{"compound": "tetragonal In3P2As", "space_group": "I-4m2", "method": "PBE+D3(BJ)", "V/N [Å^3/atom]": 26}